Computed values

## Sb2Te3, Te primary knock-on atom (PKA), tetradymite structure, PKA bonded to 6 Sb, 140-atom supercell at 0 K, r2SCAN+rVV10 lattice constants, recoil direction [0.61 -1 0.39 -0.08], 37° off the nearest bond direction, impact parameter 1.6 Å to the Te atom 4.0 Å ahead
r2SCAN molecular dynamics results
maximum displacement of the primary knock-on atom after a recoil of 6.91 eV: 1.95 Å
maximum displacement of the primary knock-on atom after a recoil of 9.95 eV: 2.56 Å
maximum displacement of the primary knock-on atom after a recoil of 11.9 eV: 2.89 Å
maximum displacement of the primary knock-on atom after a recoil of 14.3 eV: 3.29 Å
maximum displacement of the primary knock-on atom after a recoil of 17.2 eV: 3.81 Å
maximum displacement of the primary knock-on atom after a recoil of 18.8 eV: 3.99 Å